At the r²SCAN+rVV10//rev-vdW-DF2 level, H<sub>2</sub>* on Al/Ni-terminated NiAl(110) precovered with 12.8 Al*/nm² (0.94 nm² cell) (remark: the same calculation in rev-vdW-DF2 missed its lab check on clean surfaces) shows a chemisorption or physisorption energy (negative if bound) of -0.04 eV and a shift in adsorption energy vs. the clean surface (positive if weaker) of 0.00 eV.
At the a collision-limit estimate on r²SCAN-D4//PBE0-D3(BJ) level, the gas-phase reaction Ru(C6H6)(dmbd) → Ru(dmbd) + C6H6 (dmbd: 2,3-dimethylbutadiene) (remark: not checked against measurements) shows a log10 of an upper bound on the high-pressure rate constant in s⁻¹ at 200 °C of -14.2, a log10 of an upper bound on the high-pressure rate constant in s⁻¹ at 300 °C of -8.4 and a log10 of an upper bound on the high-pressure rate constant in s⁻¹ at 400 °C of -4.4.
At the ωB97M-V//ωB97X-D3(BJ) level, the gas-phase dissociative ionization e⁻ + GeMe(OH)2 → GeMe(OH) + OH⁺ + 2 e⁻ (remark: not checked against measurements) shows a thermochemical onset at 0 K of 15.65 eV.
According to r²SCAN on r²SCAN+rVV10 geometries, reacted trisilylamine (split into H6NSi3 (on Ru) and 3 × H (on Ru)) on clean Ru(0001) surface (coverage 0.99 per nm²) (remark: other products may be lower) has a WF after adsorption of 4.69 eV.
At the ωB97M-V without VV10//ωB97X-D3(BJ) level, gaseous NbF4(NCO) (name: tetrafluoro(isocyanato)niobium) shows a dipole moment of 0.93 D.
According to B3LYP-D4/C-PCM, the third intermediate in the aqueous oxidation of the Ge-S bond of GeH2(OH)-SGeH3 (a cluster model of GeS2) by Br2 (3 further explicit waters, etchant at 1 mol/L, multistep oxidation; at this point: with the bond broken and a new group on the center) has a Ge-S bond distance (bond to the leaving group) of 5.595 angstrom.
At the transition-state theory on r²SCAN+rVV10 level, butanethiol adsorbed on β-Si3N4(0001) with 6.0 Cl and 6.0 NH per nm² (1.50 nm² cell, gas at 10 Pa) (remark: not checked against measurements) shows a log10 of the equilibrium fractional coverage by the intact molecule at 250 °C, ignoring reactions of -9.6.
According to PBE0-D3(BJ), gaseous Sb(NHtBu)3 has a r<sub>min</sub>(Sb–N), centre to ligand of 2.010 angstrom, a largest Sb-N separation between central Sb and a ligand N of 2.051 angstrom, an intrinsic atomic orbital charge on the central Sb of 1.10 e and a net atomic charge of the central antimony atom by Bader partitioning of 1.61 e.
At the transition-state theory on r²SCAN+rVV10 level, tetrakis(dimethylamido)hafnium adsorbed on a full inhibitor layer of isopropanol (bound by iPrOH → C3H7O* + ½ H2; 4.0 per nm²), less one molecule per cell, on clean W(110) surface (1.48 nm² cell, gas at 10 Pa) (remark: not checked against measurements; with estimated vibrations) shows a log10 of the equilibrium fractional coverage by the intact molecule at 250 °C, ignoring reactions of -9.1.
According to LAK, BaTaSe<sub>3</sub> (barium tantalum selenide) (#194) (r2SCAN structure) (remark: without dispersion, so weakly bound layers or chains may lie too far apart) has an areal ballistic conductance for transport normal to the (0001) plane of 0.207 ×10¹⁵ S/m², an areal ballistic conductance for transport normal to the (10-10) plane of 0.0937 ×10¹⁵ S/m², an areal ballistic conductance for transport normal to the (11-20) plane of 0.0966 ×10¹⁵ S/m² and an areal ballistic conductance for transport normal to the (10-11) plane of 0.174 ×10¹⁵ S/m².
At the r²SCAN+rVV10 level, the etch step (*O)3SiF + NH3(g) → (*O)2SiF(NH2) + *OH (NH3 breaking the Si-O back bond) on a-SiO<sub>2</sub> (4.1 OH/nm²) (at the Si that starts bonded to F at 1.58, O at 1.60, O at 1.61 and O at 1.63 Å, whose 1.61 Å bond breaks, 1.45 nm² cell) (remark: one patch of a glass that a learned potential made; one site of one small amorphous model; the reference surface relaxed to a lower form; the surface is metastable, as it has a lower form; charges from the smooth valence density) shows a total Bader charge Q of the gas-derived atoms in the adsorbed-product structure of -0.02 e.
At the ωB97M-V//PBE0-D3(BJ) level, the gas-phase reaction InMe2(Me-amd) → InMe(Me-amd) + Me (Me-amd: N,N'-dimethylacetamidinato) (remark: not checked against measurements) shows a bond dissociation energy at 298 K (as an enthalpy) of 277.5 kJ/mol, a ΔG (298 K, 1 bar) of 230 kJ/mol, a ΔG (500 K, 1 bar) of 196 kJ/mol and a ΔG (700 K, 1 bar) of 162 kJ/mol.